DFT results

compound & symmetry & system & theory & remark & result \\
\hline
MoH2Cp2 adsorbed on Mo(321) & - & - & RPBE//rev-vdW-DF2 & the same calculation in rev-vdW-DF2 missed its lab check on binding energies & harmonic ΔG_ads at 200 °C, 10 Pa -1.03 eV; harmonic ΔG_ads at 300 °C, 10 Pa -0.75 eV; harmonic ΔG_ads at 400 °C, 10 Pa -0.48 eV \\
clean NiSi(010) (Pnma setting, b the shortest axis) & - & surface Si atom (bonded to 4 Ni and Si, and to F of the adsorbate; 0.1 Å above the adsorbate-free surface's top heavy atom; one of 2 alike) beside reacted XeF2 (split into Xe (on Ni) and 2 × F (on Si)), coverage 0.89 per nm² & r2SCAN ΔSCF on r2SCAN+rVV10 geometries & its lab check passed, but had no case like this; the thin slab distorts; the surface is metastable, as it has a lower form; other products may be lower & binding energy of the Si 2p3/2 photoemission line (zero at the Fermi level, calibrated using one measured line) 100.07 eV; Si 2p3/2 CLS relative to the substrate component 0.50 eV; Si 2p3/2 initial-state shift vs. the substrate line 0.22 eV; final-state component of the Si 2p3/2 CLS (referenced to the substrate line) 0.28 eV \\
gas-phase reaction SbMe2(tBu) → SbMe2 + tBu & - & - & ωB97M-V//PBE0-D3(BJ) & - & bond strength as the dissociation enthalpy at T = 298 K 212.2 kJ/mol; Gibbs free energy of reaction at 298 K and 1 bar 154 kJ/mol; Gibbs free energy of reaction at 500 K and 1 bar 114 kJ/mol; Gibbs free energy of reaction at 700 K and 1 bar 75 kJ/mol \\
a-InGaZnO4 obtained at a quenching rate of 270 K ps⁻¹ & - & In atom (bonded to 5 O; 3.28 Å from the defect) at interstitial H (charge -1; as a hydroxyl; nearest metals Ga at 2.3 Å, Ga at 2.8 Å, In at 3.3 Å, In at 3.3 Å and In at 3.6 Å) & DFT-r2SCAN & not checked against measurements; a learned potential made the glass; metals trap two of the electrons, and in HSE06 such forms are almost never as stable as charge +1; without the cell's charged background, about 0.2 eV higher per unit of positive charge; with the core hole its sign may differ & initial-state In 1s core-level binding energy shift relative to the In average in the defect-free film -0.16 eV; initial-state ΔBE(In 1s) vs. the same atom without the defect -0.07 eV \\
the gas-phase dissociative electron attachment e⁻ + SnCl3(StBu) → SnCl3⁻ + StBu & - & - & PBE0-D3(BJ)//ωB97X-D3(BJ) & not checked against measurements & thermochemical onset at 0 K -1.20 eV \\
Co(acac)2 adsorbed on Si-terminated CoSi2(111) & - & acac: acetylacetonate & detailed balance with unit sticking on r2SCAN+rVV10//rev-vdW-DF2 & the same calculation in rev-vdW-DF2 missed its lab check on binding energies; may be bound too weakly, as this method favours another spin & desorption rate constant at 200 °C, log10(k/s⁻¹) -1.8; desorption rate constant at 300 °C, log10(k/s⁻¹) 2.2; desorption rate constant at 400 °C, log10(k/s⁻¹) 4.9 \\
methyl-terminated amorphous SiO2 with residual OH (2.8 Si-CH3 and 1.4 OH per nm²), a model of SiOCH & - & reaction Hhfac → hfac* + H* (by O-H scission, opening one of the surface's Si-O bonds; Hhfac = hexafluoroacetylacetone (enol)), 1.45 nm² cell, gas at 10 Pa & transition-state theory on rev-vdW-DF2//r2SCAN+rVV10 & this method missed its lab check on sticking probabilities; one patch of a glass that a learned potential made; the slab may have a lower form; with estimated vibrations & log10 of the first-order rate constant for reaction of the adsorbed species, in s⁻¹, at 250 °C -4.2 \\
amorphous In-Ga-Zn-O (In:Ga:Zn = 4:2:3) & - & In atom (bonded to 6 O; 2.44 Å from the defect) at interstitial H (charge -1; as a hydroxyl; nearest metals In at 2.4 Å, In at 2.5 Å, Ga at 2.9 Å, Ga at 2.9 Å and In at 3.1 Å) & HSE06 on r2SCAN geometries & such values missed their lab check, which had only other elements; a learned potential made the glass; it may ionize in a larger cell; metals trap two of the electrons, and in HSE06 such forms are almost never as stable as charge +1; includes a lasting rearrangement of the glass & ¹¹⁵In nuclear quadrupole coupling constant (C_Q) 272 MHz \\
Cu2O(100) with 5.6×10¹⁴ cm⁻² bridging OH (copper native oxide model) & - & reaction O-H* + MoCp2H2 → O-MoH(C5H5)2* + H2 (MoCp2H2 = bis(cyclopentadienyl)dihydridomolybdenum), 1.43 nm² cell & rev-vdW-DF2//r2SCAN+rVV10 & r2SCAN+rVV10 missed its lab check on barriers; a higher saddle may lie on the way; an unconfirmed saddle & activation barrier relative to the adsorbed state 2.12 eV; transition-state energy referenced to the reactants at infinite separation 1.26 eV \\
gaseous MnH(CO)2 & - & name: dicarbonylhydridomanganese & binary-encounter-Bethe (BEB) theory on Hartree-Fock orbitals with an ωB97M-V threshold & not checked against measurements; Hartree-Fock's electronic state may differ from DFT's; a ground state's spin is unsure & maximum total ionisation cross section by electron impact 8.70 Å²; electron kinetic energy at the ionisation cross-section peak (E_peak) 90 eV \\
O vacancy in the vicinity of the a-InGa3Zn2O8/a-HfO2 interface & - & 6.3 Å into the amorphous InGa3Zn2O8 from interface 2, at a site bonded to 3 Ga + 1 Zn & DFT-HSE06 & one site in one model; one charge is only metastable; the glass itself may hold the carrier; a nearby site is lower; a lower state of another sort isn't counted; a lower structure may be missing; this method missed its lab check; includes rebonding & ε_vert(+1→+2) − E_VBM(a-InGa3Zn2O8) 0.57 eV; lattice relaxation energy following the vertical +1 → +2 transition 2.32 eV; ΔQ (+2/+1) 22.9 amu^½ Å \\
Si(100)-(2×1) slab fully Cl-capped at the dimers, one Cl per dimer atom & - & etch step (*Si)2SiCl2 + HCl(g) → (*Si)SiCl3 + *SiH (HCl breaking the Si-Si back bond; once the site has reacted with 1 Cl2), 1.18 nm² cell & transition-state theory on rev-vdW-DF2//r2SCAN+rVV10 & r2SCAN+rVV10 missed its lab check on barriers; includes the strain of a crowded layer & log10 of the reaction rate per free site (s⁻¹) from the gas at 1 Torr and 25 °C -19.3; log10 of the reaction rate per free site (s⁻¹) from the gas at 1 Torr and 250 °C -10.0; log10 of the reaction rate per free site (s⁻¹) from the gas at 1 Torr and 600 °C -4.9; common logarithm of the elementary-step rate constant in s⁻¹ at 25 °C, referenced to the adsorbed state -12.9; common logarithm of the elementary-step rate constant in s⁻¹ at 250 °C, referenced to the adsorbed state -2.8 \\
amorphous Si36N22C28H54 (SiCN:H, [H] = 39 at.%) & - & reaction Si-N + H2 → Si-H + H-N of one molecule with one Si-N bond, at one 1.75 Å bond picked for a low transition state, with the attacked Si bonded to 2 N and 2 C, and the leaving N to 1 H and 2 Si at angles of 108° and 115° to the bond & r2SCAN on r2SCAN+rVV10 geometries & the same calculation in r2SCAN+rVV10 missed its lab check on reaction energies; the glass is a bond-switching model; the attacked bond doesn't fully break & ΔrE relative to the infinitely separated molecule and glass, negative if exoergic 0.92 eV \\
Nb & #229 & Si dissolved & DFT-r2SCAN & this method missed its lab check on differences between solutes & Q_vac (equilibrium, from the most stable site) 3.34 eV \\
(Y, F) co-substituted perovskite SrTiO3 (1 Y on Ti sites and 1 F on O sites per 8 formula units) & - & lowest arrangement found, stress-free, space group P1 & r2SCAN+rVV10 & not checked against measurements & maximum oxygen offset with respect to its site in the ideal structure 0.49 Å; maximum fluorine offset with respect to its site in the ideal structure 0.51 Å \\
RuOF4* + B* -> RuOF3* + BF* on Ru (0001) & - & - & rev-vdW-DF2 & a lower path, on which other bonds change too, may exist & dTS(Ru-F), breaking bond 2.08 Å; F-B bond length in the transition state (forming bond) 2.08 Å; magnitude of the imaginary frequency at the transition state in the rigid-slab approximation 269 cm⁻¹; q_Bader(ads) at the TS -1.54 e; ZPE(TS) − ZPE(reactant state) -0.03 eV \\
H interstitial defect in amorphous In2O3 & - & charge +1, as a hydroxyl whose O is bonded to In at 2.18 Å, In at 2.23 Å, In at 2.36 Å, with the next O 2.04 Å from H & DFT-r2SCAN & a learned potential made the glass; this method's wavenumbers just missed their lab check & O-H stretching frequency in the harmonic approximation 3396 cm⁻¹; d_O-H 0.984 Å; Bader charge on H 0.60 e \\
gas-phase dissociative ionization e⁻ + Si(iPr)F2 → Si(iPr)F + F⁺ + 2 e⁻ & - & - & CCSD(T)//ωB97X-D3(BJ) & not checked against measurements & thermochemical onset at 0 K 22.54 eV \\
Si-terminated ZrSi2(021) with one Zr atom 4.3 Å below the surface replaced by Mo & - & axes c < a < b & BEEF-vdW on rescaled rev-vdW-DF2 geometries & the same calculation in rev-vdW-DF2 missed its lab check on pure metals & formation energy of substitutional Mo on the Zr site (referenced to the elemental solids) 1.73 eV; segregation energy relative to the equivalent site 4.6 Å below the surface (negative if this site is favored) -0.02 eV \\
the reaction Ni(iPr-amd)2(g) + 2/3 Si3H8(g) → NiSi2(s) + 2 CH3CH(CH3)NC(CH3)NC(CH3)CH3(g) + 11/3 H2(g) & - & iPr-amd: N,N'-diisopropylacetamidinate & ωB97M(2) with measured sublimation enthalpies and rev-vdW-DF2's formation energy of the solid & the same calculation in ωB97M-V missed its lab check & heat of reaction at 298 K (ΔH) -0.75 eV \\
the reaction COOH* → CO* + OH* on Ir(211) & - & - & optB88-vdW//rev-vdW-DF2 & not checked against measurements & energy of reaction with all species adsorbed separately -1.03 eV \\
intermediate in the gas-phase ligand-exchange reaction Al(C2H5)3 + AlH3 → AlH(C2H5)2 + AlH2(C2H5) & - & singlet, with both the old and the new bonds & ωB97X-D3(BJ) & - & separation of the aluminum and carbon atoms between which the reaction forms a bond 2.12 Å; Al-C Mayer bond order (bond formed by the reaction) 0.59 \\
amorphous In-Ga-Zn-O (In:Ga:Zn = 5:1:3) & - & In atom (bonded to 6 O; 3.35 Å from the defect) at interstitial H (charge -1; as H on metal; nearest metals In at 1.9 Å, In at 1.9 Å, In at 2.5 Å, In at 2.8 Å and Zn at 3.3 Å) & DFT-r2SCAN & not checked against measurements; a learned potential made the glass; usually not the lowest form at this charge; without the cell's charged background, about 0.2 eV higher per unit of positive charge; with the core hole its sign may differ & initial-state In 1s core-level binding energy shift relative to the In average in the defect-free film -0.10 eV; initial-state ΔBE(In 1s) vs. the same atom without the defect 0.06 eV \\
beta-Si3N4 & - & Re dopant on a Si site (Re(Si)), net spin 1 μB at charge 0 and 0 μB at charge -1 & DFT-r2SCAN & this method missed its lab check & acceptor level (0/−1) above Ev 2.93 eV; acceptor level (0/−1) below Ec 2.06 eV \\
t-phase ZrO2 (P42/nmc) with 6.25% Sc (cation-site basis) and 1.56% compensating O vacancies (O-site basis) & - & clamped to the polar phase's (001) plane at -1% biaxial strain, in its own lowest orientation, one quasi-random Zr30Sc2O63 cell & DFT-r2SCAN & the same calculation in r2SCAN+rVV10 missed its lab check & mean static relative permittivity at constant strain 46.3; static κ normal to the film at fixed strain, in-plane fourfold axis 61.9; lowest principal static dielectric constant at constant strain 19.1; intermediate principal clamped static permittivity ε^S 55.6; highest principal static relative permittivity at constant strain 64.2 \\
[RuO2F2(OH)]⁻(aq) & - & trigonal bipyramidal, triplet & ωB97M-V/SMD//B3LYP-D4 with no outer waters & - & lowest Ru–F WBI 0.40; WBI_max(Ru–F) 0.41; Ru–O(oxo) Wiberg bond order 1.48; WBO(Ru–OH) 0.68 \\
amorphous In-Ga-Zn-O (In:Ga:Zn = 2:1:3) & - & Zn atom (bonded to 2 O; to 3 O without the defect; 2.26 Å from the defect) at an O vacancy (charge 0; the missing O was bonded to 1 In and 2 Zn; nearest metals In at 1.2 Å, Zn at 2.3 Å, Zn at 2.4 Å, In at 3.0 Å and Zn at 3.1 Å) & DFT-r2SCAN & not checked against measurements; a learned potential made the glass; includes a lasting rearrangement of the glass; with the core hole its sign may differ & initial-state Zn 1s core-level binding energy shift relative to the Zn average in the defect-free film 1.43 eV; initial-state ΔBE(Zn 1s) vs. the same atom without the defect 0.18 eV \\
Mg at the coincidence interface of Cu(111) with β-Si3N4(0001) & - & one solute atom per 0.50 nm², matched at 9:1 surface cells, rotated by 0°, Si3N4 strained by -0.3% and -0.3% & DFT-r2SCAN & not checked against measurements; an idealized interface, with no sites tried inside the Si3N4; the conductor would break within itself first; the fracture surfaces are metastable; includes a transfer of charge that parted faces wouldn't have & E_seg,FS (solute, bulk Cu substitutional site to Si3N4 fracture surface, negative if bound) -1.50 eV \\
the gas-phase dissociative ionization e⁻ + GaCp → Ga⁺ + Cp + 2 e⁻ & - & - & ωB97M-V//ωB97X-D3(BJ) & not checked against measurements & thermochemical onset at 0 K 9.52 eV \\
Ti & P63/mmc & basal ⟨a⟩ edge dislocation, Burgers vector 1/3⟨11-20⟩, line along ⟨1-100⟩, glide plane (0001), dipole array with cores 25 Å apart & DFT-PBEsol & not checked against measurements & dislocation line energy (core + elastic) 0.673 eV/Å; coefficient of ln(R/rc) in the elastic energy per unit length 0.264 eV/Å; dislocation formation volume per unit length 1.4 Å³/Å \\
gaseous HOF & - & name: hypofluorous acid & ωB97X-D3(BJ) & - & harmonic vibrational frequency of mode 1 of 3 (ascending order) 1045 cm⁻¹; harmonic vibrational frequency of mode 2 of 3 (ascending order) 1435 cm⁻¹; harmonic vibrational frequency of mode 3 of 3 (ascending order) 3773 cm⁻¹ \\
non-crystalline In-Zn oxide of metal composition In:Zn = 1:1 & - & Zn atom (bonded to 5 O at 1.93 to 2.48 Å), defect-free, quenched sample 3 & LAK on r2SCAN geometries & such values missed their lab check; a learned potential made the glass & nuclear quadrupole coupling constant C_Q of ⁶⁷Zn -22.7 MHz \\